crystal  case  method  quadrupole coupling eQVzz/h of ²⁵Mg [MHz]  net spin on the atom (in its Voronoi cell) [electrons]
MgO  magnesium divacancy, charge -2, spin 1, about D2h symmetry, nucleus: Mg with 6 O at 2.01 to 2.16 Å, 2.04 Å from the atom with the most spin, mean of 4 alike  r²SCAN on HSE06 geometries  -2.56  0.000